Compound	Space group	Case	Functional	HSE06+SOC band gap of the bands used (negative for band overlap) [eV]
ThOTe	P4/nmm	temperature: 600, bands: hse06, doping: 20	r2SCAN's bands fitted to HSE06's (with spin-orbit coupling)	0.49